Computed values

amorphous In-Zn mixed oxide with a molar In-to-Zn ratio of 1:3, O atom (bonded to 1 In and 3 Zn; 2.82 Å from the defect) at an O vacancy (charge 0; the missing O was bonded to 1 In and 3 Zn; nearest metals Zn at 1.7 Å, In at 1.9 Å, Zn at 1.9 Å, Zn at 2.2 Å and Zn at 3.0 Å); r²SCAN (remark: such values missed their lab check; a learned potential made the glass; it may ionize in a larger cell); ¹⁷O NMR quadrupolar coupling parameter C_Q 3.14 MHz; electric-field-gradient (EFG) asymmetry η 0.48
α-quartz silicon(IV) oxide [#154], sodium-nitrogen pair (Naᵢ–N_O), charge +1, C1 symmetry, local vibrational mode: the highest of 2, an asymmetric Si-N-Si stretch, in a phonon gap; r²SCAN (remark: its lab check passed, but had no case like this); change in harmonic vibrational frequency on ¹⁵N labelling of the ¹⁴N atom of the defect -6.8 cm⁻¹; Δω_harm (¹⁶O → ¹⁸O at a nearby O site) -8.8 cm⁻¹
isolated neutral Ga–Tc atom pair, lowest state found, head-on (180° c.m. scattering), c.m. energies; scalar-relativistic PBE0 (remark: not checked against measurements); distance of closest approach r_0 at E = 1 eV 1.845 Å; distance of closest approach r_0 at E = 3 eV 1.750 Å; distance of closest approach r_0 at E = 10 eV 1.573 Å; distance of closest approach r_0 at E = 30 eV 1.350 Å; distance of closest approach r_0 at E = 100 eV 1.077 Å; distance of closest approach r_0 at E = 300 eV 0.837 Å
amorphous InGaZnO₄ quenched at 3 K/ps, O atom (bonded to 1 In, 1 Ga and 1 Zn; 2.03 Å from the defect) at interstitial H (charge +1; as a hydroxyl; nearest metals Zn at 2.4 Å, Zn at 2.5 Å, In at 2.7 Å, Ga at 2.7 Å and Zn at 2.8 Å); r²SCAN (remark: such values missed their lab check; a learned potential made the glass; includes a lasting rearrangement of the glass); ¹⁷O NMR quadrupolar coupling parameter C_Q 5.33 MHz; electric-field-gradient (EFG) asymmetry η 0.37
Rh(211)-mediated fragmentation of Al(CH₃)* into Al* and CH₃*; harmonic transition-state theory on r²SCAN+rVV10//rev-vdW-DF2 (remark: the same calculation in rev-vdW-DF2 missed its lab check on barriers; the slab's lower magnetic state isn't used); log10 of the rate constant of the forward reaction in s⁻¹ at 200 °C 8.1; log10 of the rate constant of the forward reaction in s⁻¹ at 300 °C 8.7; log10 of the rate constant of the forward reaction in s⁻¹ at 400 °C 9.2; log10(k_rev/s⁻¹) at 300 °C, per site at unit coverages 8.4
isolated neutral Al–Zn atom pair, most stable electronic state found, E = 0 for the dissociated atoms; scalar-relativistic Hartree-Fock (remark: not checked against measurements); potential energy of interaction with the atoms 1.1 Å apart 39.53 eV; potential energy of interaction with the atoms 1.2 Å apart 26.92 eV; potential energy of interaction with the atoms 1.3 Å apart 18.86 eV; potential energy of interaction with the atoms 1.4 Å apart 13.46 eV; potential energy of interaction with the atoms 1.5 Å apart 9.703 eV; potential energy of interaction with the atoms 1.6 Å apart 7.041 eV
isolated slab with 3 metal-atom layers built from bulk P21/c HfO₂ in the (111) orientation, 4 O per face in a 49 Å² surface unit cell, each replaced with 2 F; r²SCAN+rVV10 (remark: not checked against measurements; the k-mesh can miss a band edge); electron affinity measured from the bulk E_C to the mean of the two surface vacuum levels 5.19 eV
gas-phase protolysis Ir(acac)(CO)2 + HCl → IrCl(CO)2 + Hacac, Hacac: acetylacetone (enol), acac: acetylacetonate; transition-state theory with Eckart tunneling on ωB97M-V//ωB97X-D3(BJ) (remark: this method missed its lab check on rates); log10(k_∞/cm³ molecule⁻¹ s⁻¹) at 100 °C -23.0; log10(k_∞/cm³ molecule⁻¹ s⁻¹) at 200 °C -20.9; log10(k_∞/cm³ molecule⁻¹ s⁻¹) at 300 °C -19.5; log10(k_∞/cm³ molecule⁻¹ s⁻¹) at 400 °C -18.5
surface reaction Ru(C₂H₅)(ads) + O(ads) → Ru(CH₃CH)(ads) + OH(ads) on Ru(0001); rev-vdW-DF2 (remark: this method puts whole depositions too far uphill); ΔE of reaction with adsorbates at infinite separation 0.55 eV
isolated neutral Ga–Sb atom pair, lowest electronic state found, unrestricted calculation; scalar-relativistic r²SCAN; ⟨S²⟩(R = 2.2 Å) 2.01; ⟨S²⟩(R = 2.4 Å) 2.02
MoI4 adsorbed on Si-terminated Mo5Si3(110); RPBE//rev-vdW-DF2 (remark: the same calculation in rev-vdW-DF2 missed its lab check; some starts fell apart, so it may be short-lived); adsorption energy E_ads (negative = bound) -1.73 eV; formation energy (reference species: Mo(s), HI(g), H₂(g)) -2.86 eV
the second intermediate in the aqueous cleavage of the Si-O bond of Si(OSiH3)F2-OSiH3 (a cluster model of SiO2) by water (helped by ethylenediamine), 3 further explicit waters, etchant at 1 mol/L, associative path; at this point: adduct; B3LYP-D4/C-PCM; Si–O distance to the leaving group 1.661 Å
α-trisilicon tetranitride [#159], manganese replacing silicon (Mn_Si), Wyckoff position 6c, coordinated by 4 N at an average distance of 1.74 Å; DD-RSH-CAM (remark: this charge state isn't settled); Mn–N nearest-neighbour bond length for charge -1 1.85 Å; displacement of Mn from the lattice site in charge state -1 0.10 Å; Mn–N nearest-neighbour bond length for charge -2 1.97 Å; displacement of Mn from the lattice site in charge state -2 0.11 Å
InP (F-43m) with S on 6.25% of the P sites (1.2×10²¹ cm⁻³), periodic array of neutral dopants, at the undoped r2SCAN+rVV10 lattice, no spin-orbit coupling; r²SCAN (remark: the same calculation in HSE06 missed its lab check; the sampled k-points may miss some valleys); absorption-edge blueshift for the pristine host with as many added electrons and a uniform compensating background 1.107 eV; electron optical effective mass (undoped host, same electron concentration, jellium background) 0.300 m0; unscreened plasma energy E_p of the undoped host with an equal conduction-electron density on a uniform positive background 2.37 eV
gas-phase reaction NiCl2(NMe3) → NiCl2 + NMe3; CCSD(T)//PBE0-D3(BJ) (remark: the program warned about an electronic state); BDE at 298 K 164.2 kJ mol⁻¹
amorphous In-Ga-Zn oxide (In:Ga:Zn = 1:3:2), Ga atom (bonded to 4 O; 3.63 Å from the defect) at an O vacancy holding two H (charge 0; as two H on metals; the missing O was bonded to 1 Ga and 3 Zn; nearest metals Ga at 1.8 Å, Zn at 2.0 Å, Zn at 2.2 Å, Zn at 2.2 Å and Ga at 3.0 Å); LAK on r²SCAN geometries (remark: such values missed their lab check; a learned potential made the glass); C_Q (e²qQ/h) of ⁷¹Ga -18.8 MHz
gas-phase dissociative electron attachment e⁻ + Ir(hfac)(CO) → Ir(CO)⁻ + hfac, hfac: hexafluoroacetylacetonato; PBE0-D3(BJ)//ωB97X-D3(BJ) (remark: not checked against measurements); reaction threshold energy from thermochemistry at 0 K 2.56 eV
Ag substituting for Ni at the Σ5 (310)[001] symmetric tilt grain boundary in CsCl-type NiAl, one solute atom per 0.78 nm²; r²SCAN (remark: not checked against measurements; the host has moments that may be an artifact); free-surface minus interface segregation energy per solute atom (Rice-Wang, negative = embrittling), with the most stable site on either fracture surface -1.19 eV; change in ideal work of separation per area, solute in its most stable free-surface site on either side -0.25 J/m2; energy to transfer the solute from a substitutional site in bulk NiAl to its most stable site on either fracture surface -2.00 eV
Ge–H oxidation reaction of GeH(GeH₃)₂-H (a model cluster for germanium) with the ClO⁻ ion in aqueous solution, etchant conc. 1 M, single-step oxidation, 3 added explicit H₂O; r²SCAN-D4/SMD//B3LYP-D4 (remark: this method missed its lab check); ΔG of the reactant complex vs. separated reactants (25 °C) 30.5 kJ mol⁻¹; Gibbs energy of the transition state relative to the separated reactants (Ge-O forms, H-O forms, Ge-H breaks and O-Cl breaks, 25 °C) 75.6 kJ/mol; ΔG of the product complex vs. separated reactants (25 °C) -312.5 kJ mol⁻¹
polar orthorhombic (Pca21) HfO₂ with Dy on 6.25% of the cation sites and compensating vacancies on 1.56% of the O sites, zero pressure, one Hf₃₀Dy₂O₆₃ SQS; HSE06; ε_r^S (static, mean) 21.0; clamped static relative permittivity along a (long axis) 18.5; strain-clamped static dielectric constant ε_bb 22.2; static dielectric constant parallel to the polarization axis c at constant strain 22.3
O vacancy occupied by two H in amorphous In-Ga-Zn oxide with In:Ga:Zn = 5:1:3, site average; HSE06 (relaxed in HSE06) (remark: a learned potential made the glass; not checked against measurements; the RPA puts such levels lower in energy); E_CBM - E(2+/0) -0.91 eV; (+2/0) charge transition level below the conduction band minimum, after any downhill hop in each charge state -0.78 eV
cubic carbon [#227], substitutional silicon (Si_C), uncharged; HSE06; Si–C interatomic distance (4 closest C neighbours) 1.71 Å; spring constant along the Si–C axis for each of the 4 nearest C atoms 30.5 eV/Å²
an isolated pair of neutral F and Os atoms, lowest electronic state found, relative to the separate atoms; scalar-relativistic r²SCAN (remark: not checked against measurements); potential energy of interaction with the atoms 0.2 Å apart 10635.0 eV; potential energy of interaction with the atoms 0.25 Å apart 6546.1 eV; potential energy of interaction with the atoms 0.3 Å apart 4217.5 eV; potential energy of interaction with the atoms 0.35 Å apart 2803.4 eV; potential energy of interaction with the atoms 0.4 Å apart 1936.0 eV; potential energy of interaction with the atoms 0.45 Å apart 1378.9 eV
gas-phase dissociative ionization e⁻ + GeH2Me → GeH2⁺ (as loosely held pieces) + CH3 + 2 e⁻; CCSD(T)//ωB97X-D3(BJ) (remark: not checked against measurements); reaction threshold energy from thermochemistry at 0 K 11.03 eV
w-Al₀.₇₅Sc₀.₂₅N with 12.5% Ge and 4.17% compensating vacancies on the cation sublattice, stress-free, one Al₂₈Sc₁₂Ge₆N₄₈ SQS, homogeneous ferroelectric reversal along the path through the layered-hexagonal nonpolar reference; HSE06 on r²SCAN+rVV10 geometries (remark: not checked against measurements); activation barrier for ferroelectric switching 154.8 meV per formula unit
clean (110) surface of molybdenum, reaction MoOF4 → MoOF3* + F* at a full inhibitor layer of acetylacetone (enol) (bound by Hacac → C5H7O2* + ½ H2; 3.3 per nm²), 1.54 nm² surface unit cell, gas-phase pressure of 10 Pa; transition-state theory on rev-vdW-DF2//r²SCAN+rVV10 (remark: not checked against measurements; each molecule is taken to wait as the bound ion; from a constrained structure, not a true saddle; other bonds change too; the adsorbed precursor is ionized, so this holds only at about one per cell; the top may be a constrained point on the way into the layer; with estimated vibrations); Arrhenius activation energy at 400 °C, relative to the adsorbed state 1.90 eV; log10 of the rate constant from the adsorbed state in s⁻¹ at 400 °C -1.9; log10(forward TOF / s⁻¹) at 400 °C, without the back reaction -6.6
cubic LuAl₂ [#227], lutetium vacancy (V_Lu); RPBE + dilute-defect thermodynamics with r²SCAN vibrations (remark: the same calculation in r2SCAN missed its lab check on diffusion in compounds); log10 of the equilibrium defect concentration per lattice site at 400 °C in the stoichiometric crystal -12.6; log10 c_eq (per lattice site) at 400 °C, Al-rich by 0.2 at.% -7.9; log10 c_eq (per lattice site) at 400 °C, Lu-rich by 0.2 at.% -17.4
Pd on Ta's site in amorphous Ta36Si14N50, mean over sites; PBEsol on r²SCAN geometries (remark: not checked against measurements; a learned potential made the glass; the glass settled further at some sites; only 1 site gave a value; sites were chosen for an easy hop of the host's atom); vacancy-mediated migration barrier into an adjacent Ta vacancy 0.47 eV
Sn(NH₂)₃⁺ + NH₂⁻ channel in the electron-impact ion-pair dissociation of gas-phase Sn(NH₂)₄; CCSD(T)//ωB97X-D3(BJ) (remark: not checked against measurements; a structure keeps a stray imaginary mode); reaction threshold energy from thermochemistry at 0 K 9.08 eV
organosilicate glass (SiCOH) with 25% of its bridges as Si-CH₂-Si (Si₃₂C₁₆O₄₈H₃₂ model), reaction Si-C + H2O → Si-OH + H-C of one molecule with one Si-C bond, 1.86 Å bond selected for a low-energy activated complex, first shell of 3 O and 1 C for the attacked Si, 2 H and 2 Si for the leaving C, Si–C–neighbor angles 110°, 110°, 112°; r²SCAN on r²SCAN+rVV10 geometries (remark: not checked against measurements; the glass is a bond-switching model); energy of the pre-reaction complex relative to the gas-phase molecule and the bare glass -0.36 eV
h-boron nitride, sodium replacing boron (Na_B); r²SCAN+rVV10; Na–N nearest-neighbour bond length for charge -1 2.24 Å; displacement of Na from the lattice site in charge state -1 1.23 Å; Na–N nearest-neighbour bond length for charge -2 2.16 Å; displacement of Na from the lattice site in charge state -2 1.02 Å
one Co atom on free-standing graphene with a divacancy whose 4 rim atoms are replaced by O, where it lands; r²SCAN+rVV10; Bader charge on the Co atom 0.96 e; Hirshfeld magnetic moment of Co 2.05 μ_B; net magnetic moment (spin) 3 μ_B; shortest Co–C distance d_min 1.87 Å; shortest Co–O distance d_min 1.89 Å